low-density a-InGaZnO4 model with ρ = 5.53 g·cm⁻³, Zn atom (with a share of the trapped electrons; neighbours O at 1.98, 2.20 and 2.23 Å; nearest metal Ga at 2.42 Å; 1.77 Å from the defect) at an O vacancy (charge 0; the missing O was bonded to 1 Ga and 2 Zn; nearest metals Ga at 1.4 Å, Zn at 1.8 Å, Ga at 2.9 Å, Zn at 3.1 Å and Ga at 3.8 Å) by LAK ΔSCF on r²SCAN geometries (remark: not checked against measurements; a learned potential made the glass) => XPS chemical shift ΔEb of the Zn 2p level relative to its mean in the defect-free film 0.12 eV